compound	symmetry	case	theory	remark	result
YCu2Al3	P6/mmm	Zn substituting for Al, 1 in 18	HSE06	-	density of states within about 0.4 eV of the Fermi level 0.212 states/eV per atom
NiAuAgIn₂	P3m1, #156	-	HSE06	doubtful: it includes the strain energy of another functional's geometry	energy of formation -0.1 eV/atom
Ta₃NbW₅	Imm2, #44	-	r2SCAN	-	density of states within about 0.4 eV of the Fermi level 0.652 states/eV per atom; energy of mixing from Nb4W5 and Ta4W5 in the I4/mmm structure 0.595 meV/atom
Ca₃Au₄Zn₂In₂	P-3m1, #164	point defect In(Zn)×, 33-atom host supercell, chemical potentials taken from the elemental phases	PBEsol	-	defect formation energy -0.2 eV
CaZn₂Al₂	-	slab model of the (100) surface, approx. thickness 8 Å, Ge instead of the outermost Al	SOGGA	doubtful	density of states within about 0.2 eV of the Fermi level 0.335 states/eV per atom
Ca₂Pt₃CuAl₄	C222, #21	-	r2SCAN	-	density of states within about 0.4 eV of the Fermi level 0.470 states/eV per atom
NbIr3	Pm-3m	(311) surface, 7.0 Å film	BLYP	-	density of states within about 0.2 eV of the Fermi level 0.997 states/eV per atom
(001)-oriented Hf₂TaNbGe₂ surface	Immm, #71	14.7 Å thick film	r2SCAN+SOC	-	theoretical band gap 0.0 eV
Sr3In4O9	R32	-	r2SCAN	-	energy of formation -2.3 eV/atom
(0001)-oriented D024 ZrPd₃ surface	-	11.5 Å thick film	PET-OMAD-S (machine-learned potential)	-	surface energy 1.7 J/m2
MnCr₂TeO₈	Cmmm, #65	point defect V(Cr)×, 24-atom host supercell	r2SCAN	not the ground state	density of states within about 0.4 eV of the Fermi level 0.199 states/eV per atom; net spin moment of the cell 12 μB; largest spin moment on one atom 2.672 μB
Ta₈Nb₃	C2/m, #12	-	HSE06	doubtful: it includes the strain energy of another functional's geometry	energy of formation 0.0 eV/atom